Q: What does hybrid DFT (HSE06) give for the point defect La$_\text{Hf}$ in HfSi$_2$C$_3$ [Imm2] (1 out of 9)?
A: The theoretical maximum bandgap in the neighbourhood of the Fermi energy is 0.382 eV and the theoretical HOMO-LUMO gap is 0.000 eV.